Simulation summary

[r2SCAN meta-GGA] (11-20)-oriented Sr3NaSbO6 surface in R-3c, top layer 2 Sr, then 2 O: computed gap at face = 3.07 eV
[r2SCAN meta-GGA] (1 0 1)-oriented zircon-type ScAsO4 surface in I41/amd, top layer Sc, then 2 O, from the bulk band edges: ionization potential = 6.93 eV
[HSE06 hybrid DFT] K2SeBr6 in P4/mnc, (201) surface, ending in half a plane of Br over half a plane of Br, half a plane of K2Br2, half a plane of Br, Se, half a plane of Br and K2Br2, from the bulk band edges: electron affinity = 4.51 eV
[r2SCAN meta-GGA] Fe2AlB2 in Cmmm, (001) surface, ending in AlB2 over 2 Fe: work function = 4.78 eV
[r2SCAN meta-GGA] (0 0 1)-oriented ZrPbO4 surface in I41/a, top layer 2 O, then PbZr: surface energy = 1.00 J/m2
[r2SCAN meta-GGA] (10-10)-oriented HoB2 surface in P6/mmm, top layer half a layer of Ho, then B: work function = 2.49 eV
[HSE06 hybrid DFT] C in Fd-3m, N on C's site next to O on C's site: binding energy (positive if they attract) (N_C(+1) + O_C(0) → N_C–O_C(+1)) = 3.31 eV, binding energy (positive if they attract) (N_C(0) + O_C(0) → N_C–O_C(0)) = 4.33 eV, binding energy (positive if they attract) (N_C(0) + O_C(-1) → N_C–O_C(-1)) = 4.12 eV
[r2SCAN meta-GGA] (0 0 1)-oriented CuY2KS4 surface in Cmcm, top layer half a layer of KCuS, then S: outer atoms move out from slab middle (Cu) = -0.24 Å, outer atoms move out from slab middle (S) = 0.06 Å, outer atoms move out from slab middle (K) = -0.32 Å
[r2SCAN meta-GGA] (0001)-oriented RuHfSi surface in P-62m, top layer Hf3Si, then Ru3Si2: work function = 4.16 eV
[HSE06 hybrid DFT] PdCa2O4 in Pbam, N on the O site, Wyckoff site 4g, x = 0.21, y = 0.05, z = 0: transition level above valence band (0/-1) = 1.88 eV, transition level below conduction band (0/-1) = 0.56 eV
[r²SCAN with HSE06 band edges] dmitryivanovite (Al2CaO4), Cl on the O site, Wyckoff position 4e at (0.49, 0.66, 0.56): transition level above valence band (+1/-1) = 5.39 eV, transition level below conduction band (+1/-1) = 0.87 eV
[r²SCAN+rVV10] (BixEu1−x)2Te3 (x = 0.9165) in R-3m, disordered solid solution: volume = 35.0 Å³/atom
[r2SCAN meta-GGA] SrAlIn3 in I4/mmm, disordered solid solution: mean nearest neighbour distances (Al–Al) = 2.71 Å, mean nearest neighbour distances (Al–In) = 2.82 Å, mean nearest neighbour distances (In–In) = 2.93 Å
[r2SCAN meta-GGA] CaSiO3-walstromite: energy above hull = 14 meV/atom, cohesive energy = 6.32 eV/atom, density = 3.08 g/cm³ [lab value: density = 2.9 g/cm³ (wollastonite 1A, X-ray density)]
[HSE06 hybrid DFT] SnBaF6 in R-3, native F interstitial: transition level above valence band (+1/0) = 1.47 eV, transition level below conduction band (+1/0) = 6.37 eV, transition level above valence band (0/-1) = 2.69 eV, transition level below conduction band (0/-1) = 5.16 eV
[r2SCAN meta-GGA] YMg11Pd in C2/m, (021) surface, ending in half a plane of Mg over Mg and Mg3Pd: work function = 3.75 eV
[r²SCAN+rVV10] (01-18)-oriented ordered Hg0.5Cd0.5Te surface in R3m, top layer CdTe (out of HgCdTe2), then HgCdTe2 and, on the other side, top layer HgTe (out of HgCdTe2), then HgCdTe2: mean surface energy = 0.36 J/m², mean tensile surface stress averaged over directions = 0.3 N/m
[r2SCAN meta-GGA] α-Al2O3 in R-3c, N on O's site next to Y on Al's site (remark: N_O–Y_Al(+4) may not be converged; the host may rearrange around N_O–Y_Al(+4)): binding energy (positive if they attract) (N_O(+3) + Y_Al(+1) → N_O–Y_Al(+4)) = 0.59 eV
[r2SCAN meta-GGA] NbxSc1−xB2 (x = 0.75) in P6/mmm, disordered solid solution: mixing energy = -76.7 meV/atom, interaction parameter = -1.228 eV per shared site, density = 6.09 g/cm³, volume above Vegard's law = -1.1 %
[r2SCAN meta-GGA] ErMn4Al8 in I4/mmm, (110) surface, ending in 2 Al over 2 Al and ErMn2: work function = 4.39 eV
[r2SCAN meta-GGA] (3 1 -2)-oriented Ti4PtS8 surface in C2/m, top layer 2 S, then Ti, Ti, 2 S and 2 S: work function = 5.31 eV
[r²SCAN with HSE06 band edges] BaPdS2O8 in C2/m (remark: only lower bounds): n type limit below conduction band = 0.66 eV
[r2SCAN meta-GGA] (1 0 1)-oriented ordered W0.5Mo2.5Al surface in P-4m2, top layer 2 Al, then WMo: work function = 4.28 eV
[r²SCAN+rVV10] IrBa2 in C2/m: formation energy = -0.15 eV/atom